Sc4BiSb3S4 [I4mm] was studied in PET-OMat-S (machine-learned potential), where its GH equals 35.13 GPa, its Young's modulus E in the Hill approximation equals 87.71 GPa, its C11 equals 139.5 GPa, its C12 equals 26.48 GPa, its C13 equals 24.48 GPa and its C33 equals 99.74 GPa. Cd₂MnI₅Cl [Cm] (under uniaxial strain of +3% in the [100] direction, other dimensions fixed) was studied in rVV10, where its wavenumber of the lowest-lying optical phonon at the Brillouin zone centre (negative if imaginary) equals 31.34 cm-1. LiTaOsSn [F-43m] was studied in PBEsol, where its theoretical energy gap equals 0.60 eV. Nb₃Al₂ [P4/mbm] was studied in r2SCAN, where its mean atomic volume equals 17.1 Å³/atom.